{"formula": "MgRbAs", "sg": "P4/nmm, tetragonal", "case": "at the lattice parameters of RbMgSb", "xc": "DFT-HSE06", "calculated band gap [eV]": 1.2}